Computed values

DFT (r2SCAN) run on Zn segregated at the Σ9 (221)[1-10] symmetric tilt grain boundary in fcc Cu, Γ = 1/0.77 atoms/nm² (remark: not checked against measurements) finished: FS segregation energy with the solute in its most stable site on either fracture surface, substitutional site in bulk Cu as zero (negative = bound) = -0.29 eV